Computed values

Compound  Symmetry  Method  Result
hexagonal HfZrCSb  #186  r2SCAN  volume 18 Å3/atom
orthorhombic ScZrCo10  #47  r2SCAN  magnetic moment 1.3 Bohr magnetons per atom
tetragonal NiAl2S4  #91  r2SCAN  elastic tensor component C11 184 GPa; elastic tensor component C12 40.7 GPa; elastic tensor component C13 77.4 GPa; elastic tensor component C33 149 GPa; elastic tensor component C44 71.4 GPa; elastic tensor component C66 35.9 GPa
monoclinic Ti4NbN  #15  r2SCAN  imaginary dielectric function ε2 (interband only) at 3 eV 16; imaginary dielectric function ε2 (interband only) at 5 eV 8.0
hexagonal V4AlC2Sb  #187  r2SCAN  minimum vanadium–carbon bond distance d_min 2.04 Å; minimum vanadium–aluminum bond distance d_min 2.75 Å; minimum vanadium–antimony bond distance d_min 2.80 Å
triclinic RhSnF6  #2  r2SCAN  mean combined spin moment of each Rh atom and the polarization it induces 1 μ_B
orthorhombic ScIr6Ga5  #71  r2SCAN  ratio of absorption cross-section to particle volume for a small sphere suspended in water at wavelengths of 400 to 700 nm 12 μm²/μm³; ratio of absorption cross-section to particle volume for a small sphere suspended in water at wavelengths of 700 to 1350 nm 5.7 μm²/μm³
orthorhombic Cs2CuNbSe4  #70  r2SCAN+rVV10  G 6.6 GPa; modulus of elasticity 17.8 GPa; Poisson's coefficient ν 0.35; ρ 4.65 g/cc; bulk modulus (K) 18.2 GPa; universal anisotropy index (5G_V/GR + KV/KR − 6) 11